A surface N atom (bonded to 3 Si, and to Hf of the adsorbate; 1.5 Å below the adsorbate-free surface's top heavy atom) beside intact adsorbed HfCl4 on a-Si<sub>3</sub>N<sub>4</sub> with 4.3 NH<sub>2</sub>/nm² and 4.3 NH/nm² (adsorbed at an areal density of 0.86/nm²) was studied in r2SCAN ΔSCF on r2SCAN+rVV10 geometries (remark: its lab check passed, but had no case like this; one small patch, and a learned potential made the glass; the surface is metastable, as it has a lower form), where its core-level N 1s binding energy (from the vacuum level of the adsorbate-free surface, calibrated to one measured line) equals 402.01 eV, its core-level N 1s binding-energy shift (relative to the substrate's own line) equals 0.99 eV, its initial-state part of the N 1s shift (relative to the substrate's own line) equals 1.32 eV and its final-state (screening) part of the N 1s shift (relative to the substrate's own line) equals -0.33 eV.